Calculated properties

crystal & case & theory & remark & C 1s BE (vs. E_vac of the adsorbate-free surface, one-point calibration to experiment) [eV] \\
\hline
dried a-SiO2 slab with a free OH coverage of 1.4 nm⁻² and strained Si exposed at the surface & C atom (bonded to 2 H, C and Si) of intact adsorbed Si(nPr)(OMe)3, coverage = 0.69/nm2 & HSE06 ΔSCF on r2SCAN+rVV10 geometries & its lab check passed, but had no case like this; one small patch, and a learned potential made the glass; the surface is metastable, as it has a lower form & 290.77 \\